Computed values

Within HSE06 on r²SCAN geometries, an O atom (neighbours Zn at 2.05 Å (which has 4 O), In at 2.08 Å (5 O), In at 2.13 Å (5 O), Zn at 2.21 Å (4 O); 2.48 Å from the defect) at an O vacancy (charge +2; the missing O was bonded to 2 In and 1 Zn; nearest metals Zn at 2.2 Å, In at 2.3 Å, In at 2.4 Å, Zn at 2.7 Å and In at 3.0 Å) in a-In–Ga–Zn–O with cation ratio In:Ga:Zn = 3:1:2 (remark: such values missed their lab check; a learned potential made the glass; includes a lasting rearrangement of the glass) is found to have a ¹⁷O quadrupole coupling C_Q (eQV_zz/h) of -2.71 MHz and a η$_Q$ of 0.47.
Within HSE06 on r²SCAN geometries, an O atom (of a hydroxyl; neighbours In at 2.23 Å (which has 5 O), In at 2.31 Å (5 O), In at 2.38 Å (5 O); H at 0.980 Å; 0.98 Å from the defect) at interstitial H (charge +1; as a hydroxyl; nearest metals In at 2.6 Å, In at 2.7 Å, In at 2.8 Å, In at 2.9 Å and In at 2.9 Å) in amorphous In2O3 (remark: such values missed their lab check; a learned potential made the glass) is found to have a ¹⁷O quadrupole coupling C_Q (eQV_zz/h) of -5.77 MHz and a η$_Q$ of 0.55.
Within LAK on r²SCAN geometries, an O atom (bonded to 2 In and 1 Zn; 1.89 Å from the defect) at interstitial H (charge -1; as a hydroxyl; nearest metals In at 2.5 Å, In at 2.5 Å, Zn at 2.5 Å, In at 2.8 Å and In at 3.0 Å) in a-In–Ga–Zn–O with cation ratio In:Ga:Zn = 4:1:1 (remark: such values missed their lab check; a learned potential made the glass; metals trap two of the electrons, and in HSE06 such forms are almost never as stable as charge +1; includes a lasting rearrangement of the glass) is found to have a ¹⁷O quadrupole coupling C_Q (eQV_zz/h) of 3.33 MHz.
Within HSE06 on r²SCAN geometries, an O atom (bonded to 1 In and 3 Zn; 3.12 Å from the defect) at an O vacancy with one H 3.2 Å away (charge -1; as H on metal; the missing O was bonded to 4 Zn; the metals nearest to the vacant site are Zn at 1.5 Å, Zn at 1.6 Å, Zn at 2.0 Å, Zn at 2.7 Å and Zn at 3.2 Å) in amorphous In-Zn oxide (In:Zn = 1:3) (remark: such values missed their lab check; a learned potential made the glass; it may ionize in a larger cell; metals trap two of the electrons, and in HSE06 such forms are almost never as stable as charge +1) is found to have a ¹⁷O quadrupole coupling C_Q (eQV_zz/h) of -3.50 MHz.
Within r²SCAN with semicore states, an O atom (bonded to 2 In and 2 Ga at 1.97 to 2.16 Å) in a-In–Ga–Zn–O with cation ratio In:Ga:Zn = 1:4:1 (defect-free quenched configuration #3) (remark: such values missed their lab check; a learned potential made the glass) is found to have a ¹⁷O quadrupole coupling C_Q (eQV_zz/h) of -2.81 MHz.
An O atom (bonded to 2 In and 1 Zn; 3.13 Å from the defect) at interstitial H (charge -1; as H on metal; nearest metals In at 1.9 Å, In at 1.9 Å, Ga at 3.2 Å, Ga at 3.3 Å and Ga at 3.3 Å) in a-In–Ga–Zn–O with cation ratio In:Ga:Zn = 3:1:1 was studied in LAK on r²SCAN geometries (remark: such values missed their lab check; a learned potential made the glass; usually not the lowest form at this charge), where its ¹⁷O quadrupole coupling C_Q (eQV_zz/h) equals 4.49 MHz.
Within HSE06 on r²SCAN geometries, an O atom (bonded to 1 In and 2 Ga; 3.48 Å from the defect) at interstitial H (charge -1; as a hydroxyl; nearest metals Ga at 2.4 Å, Ga at 2.4 Å, Ga at 2.5 Å, Ga at 2.7 Å and In at 2.9 Å) in amorphous oxide of In and Ga in the atomic ratio 1:2 (remark: such values missed their lab check; a learned potential made the glass; metals trap two of the electrons, and in HSE06 such forms are almost never as stable as charge +1; includes a lasting rearrangement of the glass) is found to have a ¹⁷O quadrupole coupling C_Q (eQV_zz/h) of 4.88 MHz.
An O atom (bonded to 1 In, 1 Ga and 2 Zn; 2.90 Å from the defect) at interstitial H (charge +1; as a hydroxyl; nearest metals Ga at 2.6 Å, In at 2.7 Å, In at 2.8 Å, In at 2.9 Å and Zn at 3.3 Å) in a-In–Ga–Zn–O with cation ratio In:Ga:Zn = 5:1:6 was studied in r²SCAN (remark: such values missed their lab check; a learned potential made the glass), where its ¹⁷O quadrupole coupling C_Q (eQV_zz/h) equals -2.72 MHz and its η$_Q$ equals 0.53.
Within r²SCAN, an O atom (bonded to 3 In and 1 Zn; 2.98 Å from the defect) at an O vacancy with one H 2.9 Å away (charge -1; as H on metal; the missing O was bonded to 3 In; the metals nearest to the vacant site are In at 1.9 Å, In at 1.9 Å, In at 2.0 Å, Zn at 2.9 Å and Ga at 3.5 Å) in InGaZnO$_4$ (amorphous, quench rate = 3 K/ps) (remark: such values missed their lab check; a learned potential made the glass; metals trap two of the electrons, and in HSE06 such forms are almost never as stable as charge +1; includes a lasting rearrangement of the glass) is found to have a ¹⁷O quadrupole coupling C_Q (eQV_zz/h) of -3.43 MHz and a η$_Q$ of 0.52.
An O atom (bonded to 2 In and 2 Zn; to 2 In and 3 Zn without the defect; 4.00 Å from the defect) at an O vacancy with one H 2.6 Å away (charge -1; as H on metal; the missing O was bonded to 2 In and 1 Zn; the metals nearest to the vacant site are Zn at 1.7 Å, In at 1.7 Å, In at 1.9 Å, In at 3.2 Å and Zn at 3.7 Å) in amorphous oxide of In and Zn in the atomic ratio 1:2 was studied in LAK on r²SCAN geometries (remark: such values missed their lab check; a learned potential made the glass; metals trap two of the electrons, and in HSE06 such forms are almost never as stable as charge +1), where its ¹⁷O quadrupole coupling C_Q (eQV_zz/h) equals 2.16 MHz.
An O atom (bonded to 3 Ga at 1.83 to 1.89 Å) (the 2nd highest in coupling of 3 such) in Ga$_2$O$_3$ with an amorphous structure (defect-free quenched configuration #6) was studied in r²SCAN with semicore states (remark: such values missed their lab check; a learned potential made the glass), where its ¹⁷O quadrupole coupling C_Q (eQV_zz/h) equals 6.28 MHz.
An O atom (bonded to 1 Ga and 2 Zn; 3.12 Å from the defect) at an O vacancy with one H 2.9 Å away (charge -1; as H on metal; the missing O was bonded to 1 Ga and 3 Zn; the metals nearest to the vacant site are Zn at 1.7 Å, Ga at 1.7 Å, Zn at 1.7 Å, Zn at 2.6 Å and Zn at 2.9 Å) in a-In–Ga–Zn–O with cation ratio In:Ga:Zn = 1:3:6 was studied in LAK on r²SCAN geometries (remark: such values missed their lab check; a learned potential made the glass; metals trap two of the electrons, and in HSE06 such forms are almost never as stable as charge +1), where its ¹⁷O quadrupole coupling C_Q (eQV_zz/h) equals 4.18 MHz.
Within r²SCAN, an O atom (bonded to 4 Zn; 3.04 Å from the defect) at interstitial H (charge -1; as H on metal; nearest metals Zn at 1.6 Å, Zn at 1.7 Å, Zn at 2.4 Å, Zn at 2.4 Å and Zn at 3.0 Å) in amorphous oxide of Ga and Zn in the atomic ratio 1:5 (remark: such values missed their lab check; a learned potential made the glass; usually not the lowest form at this charge) is found to have a ¹⁷O quadrupole coupling C_Q (eQV_zz/h) of -3.13 MHz and a η$_Q$ of 0.35.
Within LAK on r²SCAN geometries, an O atom (bonded to 3 Ga; 3.88 Å from the defect) at interstitial H (charge -1; as H on metal; nearest metals Zn at 1.8 Å, In at 2.0 Å, Zn at 2.6 Å, Ga at 2.8 Å and Ga at 2.9 Å) in amorphous In-Ga-Zn oxide (In:Ga:Zn = 1:3:2) (remark: such values missed their lab check; a learned potential made the glass; usually not the lowest form at this charge) is found to have a ¹⁷O quadrupole coupling C_Q (eQV_zz/h) of 4.67 MHz.
An O atom (bonded to 3 In and 1 Zn at 2.04 to 2.30 Å) in amorphous oxide of In and Zn in the atomic ratio 2:1 (defect-free quenched configuration #4) was studied in LAK on r²SCAN geometries (remark: such values missed their lab check; a learned potential made the glass), where its ¹⁷O quadrupole coupling C_Q (eQV_zz/h) equals 2.85 MHz.
Within LAK on r²SCAN geometries, an O atom (bonded to 2 Ga and 1 Zn; 2.60 Å from the defect) at an O vacancy with one H 3.6 Å away (charge -1; as H on metal; the missing O was bonded to 2 Ga and 1 Zn; the metals nearest to the vacant site are Ga at 1.5 Å, Ga at 1.6 Å, Zn at 2.1 Å, Ga at 3.2 Å and Ga at 3.2 Å) in amorphous Ga-Zn oxide (Ga:Zn = 2:1) (remark: such values missed their lab check; a learned potential made the glass; metals trap two of the electrons; includes a lasting rearrangement of the glass) is found to have a ¹⁷O quadrupole coupling C_Q (eQV_zz/h) of 5.14 MHz.
An O atom (bonded to 4 In; 3.53 Å from the defect) at interstitial H (charge -1; as a hydroxyl; nearest metals Zn at 2.3 Å, Ga at 2.6 Å, In at 2.7 Å, In at 2.7 Å and In at 2.8 Å) in a-In–Ga–Zn–O with cation ratio In:Ga:Zn = 1:2:1 was studied in HSE06 on r²SCAN geometries (remark: such values missed their lab check; a learned potential made the glass; metals trap two of the electrons, and in HSE06 such forms are almost never as stable as charge +1; includes a lasting rearrangement of the glass), where its ¹⁷O quadrupole coupling C_Q (eQV_zz/h) equals -1.79 MHz.
An O atom (bonded to 4 In; 2.98 Å from the defect) at interstitial H (charge -1; as a hydroxyl; nearest metals Zn at 2.4 Å, In at 2.6 Å, In at 2.9 Å, In at 3.0 Å and In at 3.0 Å) in amorphous In-Zn oxide (In:Zn = 5:1) was studied in HSE06 on r²SCAN geometries (remark: such values missed their lab check; a learned potential made the glass; the structure isn't a minimum in HSE06; it may ionize in a larger cell; metals trap two of the electrons, and in HSE06 such forms are almost never as stable as charge +1; includes a lasting rearrangement of the glass), where its ¹⁷O quadrupole coupling C_Q (eQV_zz/h) equals -1.39 MHz.
Within HSE06 on r²SCAN geometries, an O atom (bonded to 2 In and 1 Ga; 2.02 Å from the defect) at interstitial H (charge +1; as a hydroxyl; nearest metals Ga at 2.6 Å, In at 2.7 Å, In at 2.8 Å, In at 2.8 Å and Ga at 3.1 Å) in amorphous oxide of In and Ga in the atomic ratio 2:1 (remark: such values missed their lab check; a learned potential made the glass) is found to have a ¹⁷O quadrupole coupling C_Q (eQV_zz/h) of 4.28 MHz.
An O atom (bonded to 3 In and 1 Zn; 3.82 Å from the defect) at interstitial H (charge +1; as a hydroxyl; nearest metals Zn at 2.4 Å, Zn at 2.4 Å, In at 2.5 Å, In at 2.6 Å and Ga at 2.7 Å) in amorphous In-Ga-Zn oxide (In:Ga:Zn = 2:1:2) was studied in HSE06 on r²SCAN geometries (remark: such values missed their lab check; a learned potential made the glass), where its ¹⁷O quadrupole coupling C_Q (eQV_zz/h) equals -1.92 MHz.
An O atom (bonded to 4 In at 2.13 to 2.30 Å) in a-In–Ga–Zn–O with cation ratio In:Ga:Zn = 3:2:1 (defect-free quenched configuration #3) was studied in r²SCAN with semicore states (remark: such values missed their lab check; a learned potential made the glass), where its ¹⁷O quadrupole coupling C_Q (eQV_zz/h) equals -1.54 MHz.
An O atom (bonded to 4 In; 3.70 Å from the defect) at an O vacancy holding two H (charge +2; as one H on metal and a hydroxyl; the missing O was bonded to 4 In; nearest metals In at 2.2 Å, In at 2.2 Å, In at 2.2 Å, In at 2.7 Å and In at 3.8 Å) in amorphous oxide of In and Ga in the atomic ratio 3:1 was studied in r²SCAN (remark: such values missed their lab check; a learned potential made the glass), where its ¹⁷O quadrupole coupling C_Q (eQV_zz/h) equals 1.88 MHz and its η$_Q$ equals 0.83.
Within LAK on r²SCAN geometries, an O atom (bonded to 1 In and 2 Ga; 2.56 Å from the defect) at an O vacancy holding one H (charge +1; as H on metal; the missing O was bonded to 1 In, 1 Ga and 1 Zn; nearest metals In at 1.7 Å, Zn at 2.1 Å, Ga at 2.4 Å, In at 3.2 Å and In at 3.4 Å) in a-In–Ga–Zn–O with cation ratio In:Ga:Zn = 2:3:1 (remark: such values missed their lab check; a learned potential made the glass; includes a lasting rearrangement of the glass) is found to have a ¹⁷O quadrupole coupling C_Q (eQV_zz/h) of 5.60 MHz.
Within LAK on r²SCAN geometries, an O atom (bonded to 1 In and 3 Zn; 3.20 Å from the defect) at an O vacancy (charge 0; the missing O was bonded to 1 In and 3 Zn; nearest metals Zn at 1.6 Å, Zn at 2.1 Å, Zn at 2.3 Å, In at 2.6 Å and Zn at 3.3 Å) in amorphous oxide of In and Zn in the atomic ratio 1:5 (remark: such values missed their lab check; a learned potential made the glass) is found to have a ¹⁷O quadrupole coupling C_Q (eQV_zz/h) of 1.90 MHz.